First-principles data

Formula  System  Theory  Remark  Result
isolated slab with 6 metal-atom layers built from bulk ferroelectric Pca21 ZrO2 in the (011) orientation  polar c axis, OH⁻ groups added to the positive face and H⁺ ions to the negative face, 1 of each per 38 Å² surface cell  LDA on r²SCAN+rVV10 geometries  not checked against measurements  surface energy σ (mean of both faces, relative to the crystal and free H2O at 0 K) 1.21 J m⁻²; ΔE vs. bulk m-phase (P21/c) and free H2O at 0 K 517.7 meV per cation; E_rel of the parent crystal (reference: bulk monoclinic P21/c) 40.1 meV per cation
m-Hf0.5Zr0.5O2 (111) slab in vacuum (P21/c, 5 cation layers)  ordered in alternate Hf and Zr planes, surface peroxide formed by adding 1 O per face to a 49 Å² cell  r²SCAN on r²SCAN+rVV10 geometries  not checked against measurements  surface energy σ (mean of both faces, relative to the crystal and free O2 at 0 K) 1.51 J m⁻²; ΔE vs. bulk m-phase (P21/c) and free O2 at 0 K 463.1 meV per cation; peroxide formation energy per added O, referenced to the clean slab and O2 (negative = exothermic) 0.319 eV; magnitude of the vacuum-level offset between the two faces 0.09 eV
isolated slab with 6 metal-atom layers built from bulk ferroelectric Pca21 HfO2 in the (100) orientation  top and bottom surfaces each with 2 adsorbed H2O per 25 Å² cell, polar direction c  one-shot HSE06 on r²SCAN+rVV10 orbitals and geometries  the same calculation in r2SCAN+rVV10 missed its lab check  surface energy σ (mean of both faces, relative to the crystal and free H2O at 0 K) 0.03 J m⁻²; [E(slab + n H2O) − E(bare slab) − n E(H2O)]/n -1.187 eV
unsupported ultrathin film of alpha-phase Al2O3 (corundum, R-3c) consisting of 8 cation layers parallel to (0001)  Miller indices referred to a 4.8 × 4.8 × 13.0 Å cell, NH substituted for O, 1 per 20 Å² surface cell on each side  r²SCAN on r²SCAN+rVV10 geometries  not checked against measurements  surface energy σ (mean of both faces, relative to the crystal and free NH3 and H2O at 0 K) 3.23 J m⁻²; energy relative to the bulk α (corundum, R-3c) phase and free NH3 and H2O at 0 K 492.6 meV per cation; total-energy change per substitution of NH for O on the bare film, with uptake of NH3 and release of H2O (negative when energetically favoured) 1.602 eV